First-principles data

[ωB97X-D3(BJ)] gaseous MoCl3(NEtMe)⁻, quartet, anion of: trichloro(ethylmethylamido)molybdenum: Hirshfeld charge of the molybdenum atom = 0.46 e, lowest Cl Hirshfeld atomic charge = -0.39 e, maximum Cl partial atomic charge (Hirshfeld) = -0.38 e, q_Hirshfeld(NEtMe) = -0.29 e, spin population (Hirshfeld) of the molybdenum atom = 2.53, min. Hirshfeld spin on one Cl atom = 0.11
[ωB97M-V/SMD//B3LYP-D4 with no outer waters] aqueous-phase cathodic half-reaction [MoO2(OH)(H2O)3]⁺ + H⁺ + e⁻ → [MoO(OH)2(H2O)3]⁺ (remark: this method missed its lab check; the method's mean absolute error on like measurements is 0.49 V): E°_red (vs. SHE) = 0.38 V